DFT results

r2SCAN run on an SnS-type monolayer of GeTe, uniform polarization reversal at fixed lattice (remark: not checked against measurements) finished: activation barrier for polarization switching = 140.51 meV per 4-atom cell
r2SCAN run on Janus monolayer of SnS-type SnSiTe2 with the SiTe half above and the SnTe half below, uniform P reversal, clamped lattice (remark: not checked against measurements; the gap closes away from the polar form, so it's sensitive to the k-mesh) finished: activation barrier for polarization switching = 340.47 meV per 4-atom cell
PBEsol run on SnS-structured monolayer PbGeSSe with Ge and Se uppermost and Pb and S lowermost, uniform P reversal, clamped lattice (remark: not checked against measurements) finished: activation barrier for polarization switching = 17.17 meV per 4-atom cell